r²SCAN with HSE06 band edges gives the Ru2Si/InP (001) interface (remark: this method failed a lab check: a barrier's change between two contacts on one III–V crystal; this method failed a lab check: a barrier's change between two nitrides or other such compounds on Si or Ge) an electron barrier height of 0.39 eV and a hole barrier height of 0.94 eV.
r²SCAN with HSE06 band edges predicts that the WGe2/BP (001) interface (remark: this method failed a lab check: a barrier's change between two contacts on one III–V crystal; this method failed a lab check: a barrier's change between two nitrides or other such compounds on Si or Ge) has an electron barrier height of 1.67 eV and a hole barrier height of 0.28 eV.